DFT results

Formula; Symmetry; Case; Theory; Remark; Result
MgI2; P3m1; sheet, 4 layers; HSEsol; -; electron affinity 2.64 eV
MgPd4Sb; C2/m; neutral Sb-on-Pd antisite (next to 2 Mg, 7 Pd and 3 Sb), 36-atom cell, from the pure elements; r2SCAN; doubtful: it includes the strain energy of another functional's geometry; formation energy 0.92 eV
Sn2Ge3; I41, No. 80; neutral Ge-site vacancy (V_Ge) (next to 2 Ge and 2 Sn), 30-atom cell; TPSS; -; density of states within about 0.4 eV of the Fermi level 0.210 states/eV per atom
La5AgSe8; I-4, No. 82; -; HISS; -; "computed widest gap near the Fermi level 2.457 eV; computed gap between filled and empty levels 2.457 eV"
Sn2PtS6; R-3, No. 148; nanosheet, 1 layer; r2SCAN+rVV10; doubtful: it includes the strain energy of another functional's geometry; formation energy -0.54 eV/atom
Li3LaAt6; C2, No. 5; neutral Li-site vacancy (V_Li) (site 1 of 3), 30-atom cell; HSE06; -; "computed widest gap near the Fermi level 3.582 eV; computed gap between filled and empty levels 0.000 eV"
Cs4RbCuO2Se; P4/mmm; F substituting for O, 1 in 8; r2SCAN+rVV10; doubtful; net spin moment of the cell 0.926 μB
Sc2ZrO; P63/mmc; (10-10) surface, 8.2 Å film; HSE06; -; work function 2.72 eV